Simulation summary

Within PBEsol on HSE06 geometries, an O vacancy with added F (charge +1; 0.9 Å into the amorphous Al2O3 from the interface; nearest its centre are F at 0.0 Å, Al at 1.8 Å and Al at 1.9 Å) in a stack of Al2O3-covered, arsenic-terminated In0.5Ga0.5As(001) (remark: atoms' shifts narrowly missed their lab check; one small model of the interface; the alloy is an ordered stand-in) is found to have an initial-state As 3d binding-energy shift caused by the defect (one atom 3.6 Å from the defect's centre) of 0.21 eV, an initial-state As 3d binding-energy shift caused by the defect (one atom 3.7 Å from the defect's centre) of 0.25 eV and an initial-state Al 2p binding-energy shift caused by the defect (one atom 3.8 Å from the defect's centre) of 0.21 eV.